* Ga8TaTe7 in C2/m, close pair: r2SCAN+D3(BJ) DOS within ~0.4 eV of E_F 0.220 states/eV per atom, E_int of the pair (< 0 for attraction) -3.738 eV
* orthorhombic Cd3ZnS3Se in Amm2, Mn_Zn, substituted fraction x = 1/4: HSE06 computed maximum gap around the Fermi energy 1.850 eV, computed HOMO-LUMO energy gap ΔE_HL 1.850 eV, M_tot per cell 5 μB, maximum site-projected spin moment 4.508 μB
* triclinic Fe5Pt4Ni4 in P-1: HSE06 DOS within ~0.4 eV of E_F 0.346 states/eV per atom, DOS spin polarization near E_F -37.44 %, maximum site-projected spin moment 3.440 μB
* orthorhombic Ta6RhPt5 in Immm, neutral v_Ta (next to 7 Pt, 1 Rh and 4 Ta), periodic cell with 36 atoms: SOGGA DOS within ~0.4 eV of E_F 0.656 states/eV per atom
* tetragonal NbFe4Pt5 in P4/mmm, (101) slab, film 10.8 angstroms in thickness: r2SCAN average distance from each atom to its closest neighbor 2.581 Å, film thickness measured between the outermost atomic centers 10.05 Å, shortest nearest-neighbor distance 2.428 Å
* rhombohedral Pb4CdSTe4 in R-3m, (11-20) slab, film 8.8 angstroms in thickness: r2SCAN+rVV10 electron affinity χ 3.68 eV
* n = 2 Ruddlesden–Popper Sr3Ti2O7, H_O (site 2 of 3), substituted fraction x = 1/14: MACE-MPA-0 (machine-learned potential) substitutional energy 4.24 eV
* Si3As4 in P-43m, neutral Si-on-As antisite, 56-atom cell: r2SCAN mean radial shift ⟨Δr⟩ of the defect's first neighbours (negative if inward) -0.039 Å, largest host-atom relaxation distance 0.074 Å
* triclinic BaAgF5 in P-1: HISS computed lowest direct bandgap 4.044 eV
* hexagonal KSrBi in P63/mmc, (10-10) slab, film 10.2 angstroms in thickness: HSE06 (remark: doubtful) WF 3.65 eV
* tetragonal HfPtPdCu in I-4m2, (100) slab, film 5.9 angstroms in thickness: SOGGA DOS within ~0.2 eV of E_F 0.860 states/eV per atom
* monoclinic VMo4 in C2/m: PBEsol frequency of the lowest Γ-point optical mode (negative values denote imaginary frequencies) 167.0 1/cm
* orthorhombic LiSc2NbN4 in Fmm2, neutral Sc_Li, 32-atom supercell, elemental reference states: PBEsol formation energy E_f -2.95 eV
* Ti2In5, thin (100)-oriented layer, ≈10 Å thick, In → Zn substitution at the outermost In sites: HSE06 computed bandgap 0.00 eV
* In5AlP2As4 in P3m1, Sb substituting for P (next to 3 Al and 1 In), 1 in 8: r2SCAN length of lattice vector a 4.229 Å, cell length c 20.89 Å, ⟨d_NN⟩ (dopant site, 4-fold coordination) 2.712 Å, relative change in mean atomic volume 1.379 %
* BaSrCuGe, thin (11-20)-oriented layer, ≈9-Å-thick layer with the outermost Ba substituted by Ca, indices in the ordered crystal's lattice basis: r2SCAN (remark: doubtful: the gap is so narrow that the bands may be crossed or inverted) computed lowest direct bandgap 0.097 eV